Er(OH)2Cl (P21/m) by r²SCAN+rVV10 => constant-volume specific heat capacity at 298 K 0.417 J/g·K
Y2AgCuO4 (P-6m2) by r2SCAN (remark: signs depend on the cell's orientation) => bare electronic contribution to r22 -0.32 pm/V
M-type LuTaO4 by r2SCAN => ωLO,max 832 cm⁻¹
Ca4P6N12S (I-43m) by r2SCAN => electron Fröhlich coupling constant 2.10, binding energy of the electron polaron 131 meV, m*_pol (electron) 0.81 mₑ, Frohlich coupling strength for holes 4.32, hole polaron stabilization energy 279 meV, effective mass of the hole polaron 7.6 mₑ
alpha-TiNI (Pmmn), at 600 K by r²SCAN+rVV10 => lattice contribution to the thermal conductivity 4.6 W/(m K), κ_lat without phonon-isotope scattering 4.6 W/(m K), phonon thermal conductivity for a grain size of 100 nm 3.6 W/(m K), lattice thermal diffusivity αL 2.4 mm²/s, ρc_v 1.88 MJ/(m³ K), heat-capacity-weighted mean anharmonic linewidth relative to frequency (%) 4.6
TlV5S8 (Cm) by r²SCAN and PBEsol+U (remark: signs depend on the cell's orientation) => piezoelectric stress coefficient e31 0.11 C/m2, piezoelectric stress coefficient e32 0.02 C/m2, piezoelectric stress coefficient e33 -0.10 C/m2, piezoelectric stress coefficient e35 -0.13 C/m2
CoGa2Se4 (I-4), at 600 K by r2SCAN => phonon frequency below which 50% of the heat is carried 41 cm⁻¹, phonon frequency below which 90% of the heat is carried 82 cm⁻¹
Bi4V2O11 (P-1) by r2SCAN => high-frequency edge of the phonon DOS 953 cm⁻¹, highest long-wavelength LO phonon frequency ωLO 953 cm⁻¹, phonon band centre 313 cm⁻¹, Debye characteristic temperature from the first moment of the phonon spectrum 600 K, width of the widest forbidden frequency range between phonon bands 196 cm⁻¹, zero-point energy 58.2 meV/atom
Hg2CdS3 (Cc) by r²SCAN+rVV10 and r²SCAN => electron Fröhlich coupling constant 0.299, binding energy of the electron polaron 7.6 meV, m*_pol (electron) 0.048 mₑ, Frohlich coupling strength for holes 1.07, hole polaron stabilization energy 28 meV, effective mass of the hole polaron 0.93 mₑ
Y2Zr8O19 (P-4m2) by r2SCAN => powder SHG coefficient 0.92 pm/V, maximum second-order NLO coefficient d for co-polarized fundamental and SH waves 1.26 pm/V, Miller δ 0.015 pm/V
InAlAs2 (R3m) by r²SCAN and r²SCAN+rVV10 => total (electronic + ionic) dielectric constant 12
CaLa2RhO6 (P21/c) by PBEsol+U => ion-clamped dielectric constant 6.33, ε_ionic 16.1, index of refraction 2.52, linear birefringence 0.087, sub-bandgap reflectance 0.186, electronic contribution to the polarizability 20.5 Å³ per formula unit